Simulation summary

Within r2SCAN meta-GGA, rubidium thallium oxide (Rb₃Tl₂O₄) (C2/c) is found to have a mean Bader basin volume V_Bader of Rb of 26.8 Å^3, a mean Bader basin volume V_Bader of Tl of 23.9 Å^3 and a mean Bader basin volume V_Bader of O of 18.4 Å^3.

cesium rubidium mercury antimonide (Cs₂Rb₂HgSb₂) (R3̄m) was studied in r²SCAN+rVV10, where its mean Bader basin volume V_Bader of Cs equals 45.5 Å^3, its mean Bader basin volume V_Bader of Rb equals 35.5 Å^3, its mean Bader basin volume V_Bader of Hg equals 39.9 Å^3 and its mean Bader basin volume V_Bader of Sb equals 66.1 Å^3.

Within r2SCAN meta-GGA, Hf4AlSi4 (C2/m) is found to have a mean Bader basin volume V_Bader of Hf of 14.7 Å^3, a mean Bader basin volume V_Bader of Al of 9.6 Å^3 and a mean Bader basin volume V_Bader of Si of 20.6 Å^3.

Within r2SCAN meta-GGA, the Pd-Zn-Al compound PdZnAl₄ (I4₁/amd) is found to have a mean Bader basin volume V_Bader of Pd of 34.9 Å^3, a mean Bader basin volume V_Bader of Zn of 27.9 Å^3 and a mean Bader basin volume V_Bader of Al of 10.0 Å^3.

Within r²SCAN+rVV10, GeLa₆S₃Sb₂ (C2/m) is found to have a mean Bader basin volume V_Bader of La of 23.6 Å^3, a mean Bader basin volume V_Bader of Ge of 36.5 Å^3, a mean Bader basin volume V_Bader of Sb of 41.2 Å^3 and a mean Bader basin volume V_Bader of S of 30.5 Å^3.

the Pt-Cd-Al compound Pt₄Cd₃Al (P4/mmm) was studied in r2SCAN meta-GGA, where its mean Bader basin volume V_Bader of Pt equals 20.5 Å^3, its mean Bader basin volume V_Bader of Cd equals 14.7 Å^3 and its mean Bader basin volume V_Bader of Al equals 4.5 Å^3.

C12H11N5O6S (P-1) was studied in r²SCAN+rVV10, where its mean Bader basin volume V_Bader of C equals 9.2 Å^3, its mean Bader basin volume V_Bader of H equals 5.2 Å^3, its mean Bader basin volume V_Bader of O equals 16.2 Å^3, its mean Bader basin volume V_Bader of N equals 12.4 Å^3 and its mean Bader basin volume V_Bader of S equals 5.5 Å^3.

Within r2SCAN meta-GGA, the Sc-Ni-In compound ScNi₈In₃ (P3m1) is found to have a mean Bader basin volume V_Bader of Sc of 10.3 Å^3, a mean Bader basin volume V_Bader of Ni of 12.8 Å^3 and a mean Bader basin volume V_Bader of In of 16.3 Å^3.

Within r²SCAN+rVV10, zirconium titanium telluride (Zr₄TiTe₈) (R3̄m) is found to have a mean Bader basin volume V_Bader of Zr of 15.4 Å^3, a mean Bader basin volume V_Bader of Ti of 12.4 Å^3 and a mean Bader basin volume V_Bader of Te of 37.2 Å^3.

Within r²SCAN+rVV10, barium zirconium selenide (C222₁) is found to have a mean Bader basin volume V_Bader of Ba of 28.9 Å^3, a mean Bader basin volume V_Bader of Zr of 13.1 Å^3 and a mean Bader basin volume V_Bader of Se of 33.1 Å^3.

Within r²SCAN+rVV10, boron diselenide (P2₁/c) is found to have a mean Bader basin volume V_Bader of B of 7.6 Å^3 and a mean Bader basin volume V_Bader of Se of 32.1 Å^3.

Mg2Rh12B7 (P-6) was studied in r2SCAN meta-GGA, where its mean Bader basin volume V_Bader of Mg equals 5.6 Å^3, its mean Bader basin volume V_Bader of Rh equals 15.4 Å^3 and its mean Bader basin volume V_Bader of B equals 7.4 Å^3.

Within r2SCAN meta-GGA, SrAu6Ge3 (R3) is found to have a mean Bader basin volume V_Bader of Sr of 18.8 Å^3, a mean Bader basin volume V_Bader of Au of 24.2 Å^3 and a mean Bader basin volume V_Bader of Ge of 17.1 Å^3.

CaGa2Te4 (I-4) was studied in r²SCAN+rVV10, where its mean Bader basin volume V_Bader of Ca equals 16.3 Å^3, its mean Bader basin volume V_Bader of Ga equals 17.5 Å^3 and its mean Bader basin volume V_Bader of Te equals 44.5 Å^3.

Within r²SCAN+rVV10, AsGeTe₃Tl (P2₁/m) is found to have a mean Bader basin volume V_Bader of Tl of 30.8 Å^3, a mean Bader basin volume V_Bader of Ge of 20.8 Å^3, a mean Bader basin volume V_Bader of As of 19.7 Å^3 and a mean Bader basin volume V_Bader of Te of 36.2 Å^3.

ZnMn4N3 (P63/mmc) was studied in r2SCAN meta-GGA, where its mean Bader basin volume V_Bader of Zn equals 16.7 Å^3, its mean Bader basin volume V_Bader of Mn equals 9.3 Å^3 and its mean Bader basin volume V_Bader of N equals 10.3 Å^3.